{"compound": "monoclinic MgBaTe4", "space_group": "P21/c, no. 14", "method": "LAK", "mh* (harmonic average over directions) [mₑ]": 0.583}